Simulation summary

* acetylacetone (enol) adsorbed on bare α-quartz SiO2(0001), closed by siloxane bridges, coverage 0.70 per nm², intact: r2SCAN+rVV10 shortest nonbonded distance from adsorbate O to surface Si 3.21 Å